At the optB88-vdW level, hexagonal Ca5ZnO6 (P-6m2, no. 187) shows a volume of 16 Å^3/atom.

At the rigid-ion Morse (force field) level, monoclinic TiSi2O6 (C2, no. 5) (-2.4% [010] uniaxial strain) shows an E_strain of 1.567 meV per atom and a σ (uniaxial, tension positive) of -1.456 GPa.

According to optB88-vdW, tetragonal WVO4 (I-4m2, no. 119) has a magnetic moment per atom of 0.4 μB/atom.

According to DFT-PBE, rhombohedral Ga2PBi (R3m, no. 160) (-1% [0001] uniaxial strain) has a mean ε_trans of 0.239 %.

At the PBE+D3(BJ) level, orthorhombic Si2N2O (Cmc2_1, no. 36) (+1% [001] uniaxial strain) shows a computed energy band gap of 5.0 eV.

At the DFT-r2SCAN level, cubic ZrCo2Sn (Fm-3m, no. 225) (in the unit cell of TiCo2Sn) shows a D(E) averaged from about 0.2 eV below to about 0.2 eV above EF of 0.186 states/eV per atom, an average vF of 5.197 10⁵ m/s, a spin polarization near EF of 99.88 %, a VRH shear modulus G of 117.4 GPa, a Young's modulus E in the Hill approximation of 304.3 GPa and a C11 of 371.2 GPa.

At the DFT-r2SCAN level, tetragonal Zr2TiMoN4 (I-4m2, no. 119) ((001) in-plane biaxial strain of -2%) shows a volume of 11 Å^3/atom.

According to r2SCAN+D3(BJ), rhombohedral Al2CS (R3m, no. 160) ((0001) in-plane biaxial strain of -2.4%) has an electron band mass of 0.33 mₑ.

Experiment gives Sn3N4 (γ, spinel, Fd-3m) a bulk modulus of 149 GPa (equation of state). At the DFT-PBE level, trigonal Sn3N4 (P31c, no. 159) shows a bulk modulus K of 110 GPa.

According to PET-OMat-S (machine-learned potential), tetragonal ordered Mg0.5Zn2.5Bi2 (P-42m, no. 111) (remark: without LO-TO splitting) has a highest Γ-point phonon frequency of 193 cm⁻¹.

According to PET-MAD-S 1.6 (machine-learned potential), hexagonal GaTe (remark: doubtful: it includes the strain energy of another functional's geometry) has an E − E(P-6m2) of -0.92 meV per atom.

According to DFT-PBEsol, Be3ZnO3Se (Pm) (+1.5% uniaxial strain along [100]) has a volume of 11 Å^3/atom.

At the SevenNet-l3i5 (machine-learned potential) level, tetragonal WGeSi (I4mm, no. 107) ((001) in-plane biaxial strain of +0.75%) shows an E_strain of 2.457 meV per atom and an average in-plane stress (tensile positive) of 3.558 GPa.

According to vdW-DF-cx, InGaSe2 (P63mc) has a computed Eg^dir of 0.344 eV.

According to DFT-r2SCAN, monoclinic BaCoGaF7 (C2, no. 5) has a magnetic moment per atom of 0.0 μB/atom.

According to DFT-PBEsol, monoclinic TaPO (C2/m, no. 12) has a D(E) averaged from about 0.4 eV below to about 0.4 eV above EF of 0.333 states/eV per atom.